DFT (r2SCAN) gives BaCaPt2As2 [P-3m1] a mean Bader basin volume V_Bader of Ba of 26.1 Å³, a mean Bader basin volume V_Bader of Ca of 13.6 Å³, a mean Bader basin volume V_Bader of Pt of 27.3 Å³ and a mean Bader basin volume V_Bader of As of 23.8 Å³.
r²SCAN+U gives trigonal AgCuNiF₆ [P-31c] a mean atomic volume of 12.8 Å^3/atom.
DFT (r2SCAN) predicts that monoclinic NiIrGe₂ [P2₁/m] has a mean Bader charge on nickel atoms of -0.06 e, a mean Bader charge on iridium atoms of -0.74 e and a mean Bader charge on germanium atoms of 0.40 e.
DFT (r2SCAN) gives tetragonal Ge [I4/mmm] a Ge 4s orbital occupancy per atom of 1.3, a mean energy of the filled germanium 4s states measured from the Fermi level of -9.31 eV, a Ge 4p orbital occupancy per atom of 2.7 and a mean energy of the filled germanium 4p states measured from the Fermi level of -3.81 eV.
r²SCAN + SOC gives NaInSn2Br6 [P1] a hole-band spin splitting of 30 meV, a conduction-band spin splitting of 44 meV and a linear spin-splitting coefficient of the conduction band of 0.35 eV Å.
r²SCAN+U gives monoclinic CoTeO₄ [P2₁/c] an elastic constant C46 of -46.0 GPa.
DFT (r2SCAN) predicts that orthorhombic Ca₃IrCu₂ [Pnma] has an electronic DOS at the Fermi energy of 0.64 per eV per atom.
DFT (r2SCAN) gives Ho(OH)3 [P63/m] a modulus of rigidity (G) of 37.6 GPa, a Young's modulus of 98.6 GPa, a Poisson's ratio ν of 0.31, a density ρ of 6.09 g/cm³, an incompressibility K of 84.9 GPa and an A_U of 0.20. As measured, it has a density of 6.02 g/cm³.
r²SCAN+rVV10 predicts that orthorhombic CsRaP [Pnma] has a mean Bader basin volume V_Bader of Cs of 39.7 Å³, a mean Bader basin volume V_Bader of Ra of 34.8 Å³ and a mean Bader basin volume V_Bader of P of 46.0 Å³.
DFT (r2SCAN) predicts that monoclinic Sc₃Au₄Zn₂ [C2/m] has a zz component of the Zn electric-field-gradient tensor in its principal axis system of -2.28 ×10²¹ V/m², an asymmetry parameter of the electric field gradient at Zn of 0.60, a size of the Zn NMR quadrupolar coupling C_Q of 6.71 MHz and a position of the highest-frequency peak in the zinc NQR spectrum of 1.90 MHz.
r²SCAN + SOC gives VSiO3 [C2/c] a MCA constant of 0.031 MJ/m³ and an anisotropy energy E_ani of 0.010 meV per magnetic atom.
r²SCAN+U predicts that cubic EuBe₁₃ [Fm-3c] has an avg. spin mag. moment per Eu (own + induced) of 7.13 Bohr magnetons.
hybrid DFT (HSE06) gives tetragonal BaPtGeSi₂ [I4mm] a calculated band-gap energy of 0.00 eV.
DFT (r2SCAN) predicts that monoclinic Sc₃Ni₂Si₄ [C2/m] has a color coordinate L* of 75, a colour parameter a* of -1, a colour coordinate b* of 4 and a C* value in CIELAB color space of 4.
DFT (r2SCAN) predicts that orthorhombic TiTaMo₆ [Amm2] has a calculated E_gap with SO coupling of 0.00 eV.
DFT (r2SCAN) gives KYP4O12 [C2/c] a zz component of the K electric-field-gradient tensor in its principal axis system of -1.43 ×10²¹ V/m², an asymmetry parameter of the electric field gradient at K of 0.34, a size of the K NMR quadrupolar coupling C_Q of 2.08 MHz, a position of the highest-frequency peak in the potassium NQR spectrum of 1.06 MHz, a zz component of the Y electric-field-gradient tensor in its principal axis system of -1.62 ×10²¹ V/m² and an asymmetry parameter of the electric field gradient at Y of 0.95.
DFT (r2SCAN) predicts that tetragonal La₂Pd₄GaSn₃ [P-4m2] has a La 5d orbital occupancy per atom of 2.0, a mean energy of the filled lanthanum 5d states measured from the Fermi level of -2.14 eV, a La 4f orbital occupancy per atom of 0.1, a mean energy of the filled lanthanum 4f states measured from the Fermi level of -1.70 eV, a Pd 4d orbital occupancy per atom of 9.3 and a mean energy of the filled palladium 4d states measured from the Fermi level of -3.34 eV.
r²SCAN+rVV10 predicts that monoclinic FeTa₂Se₆ [C2/m] has a total DOS at the Fermi energy calculated with SOC of 0.17 per eV per atom.
DFT (r2SCAN) gives orthorhombic TiTc₄Al [Cmmm] an imaginary part of the interband dielectric function at 0.5 eV of 48, an imaginary part of the interband dielectric function at 0.75 eV of 38, an imaginary part of the interband dielectric function at 1 eV of 35, an imaginary part of the interband dielectric function at 1.25 eV of 30, an imaginary part of the interband dielectric function at 1.5 eV of 30 and an imaginary part of the interband dielectric function at 2 eV of 38.
DFT (r2SCAN) predicts that tetragonal ScNiIrSi₃ [I4/mmm] has a maximum ρλ over the transport axes of 29.2 ×10⁻¹⁶ Ω m².
DFT (r2SCAN) gives monoclinic BiRuTe [P2₁/c] an effective hole mass along a direction tilted 7° from the normal to the a–b plane of 0.38 mₑ, a m_h* along b of 0.54 mₑ and a m* of holes at 7° from the a-axis of 1.1 mₑ.
hybrid DFT (HSE06) predicts that K7O2I2Br [I4/mmm] has a calculated band-gap energy of 2.40 eV.
DFT (r2SCAN) gives Ru2CrAl [P4/mmm] a Ru 4d partial density of states at the Fermi level per eV per Ru atom of 0.38, a Cr 3d partial density of states at the Fermi level per eV per Cr atom of 0.85 and an Al 3p partial density of states at the Fermi level per eV per Al atom of 0.053.
DFT (r2SCAN) predicts that monoclinic Pd₆Ag₅Sn [P2/m] has a Drude plasma frequency of 5.01 eV, a r.m.s. Fermi speed of 8.14 ×10⁵ m/s, a figure of merit ρ_0λ of 16.5 ×10⁻¹⁶ Ω m², a minimum unscreened plasma frequency of 4.61 eV, a largest principal value of ω_p of 5.70 eV and a product of bulk resistivity and mean free path (ρ_0λ) along the optimal axis of 13.1 ×10⁻¹⁶ Ω m².